DFT results

compound & space group & case & functional & result \\
\hline
PtNiSi$_{2}$ & Pmc2$_{1}$ & (001) in-plane biaxial strain of -0.75% & DFT (r2SCAN) & volume per atom 13.3 Å³ per atom \\
ReMoSe$_{4}$ & P2$_{1}$/m & - & SCAN & density of states within about 0.4 eV of the Fermi energy 0.294 states/eV per atom \\